First-principles data

When CuY2LaO6 in #6 is calculated with DFT-PBEsol (remark: doubtful: the cell and its end members may not have kept one structure), the La3CuO6–Y3CuO6 mixing energy (P2/m endmembers as reference) is 27.34 meV/atom.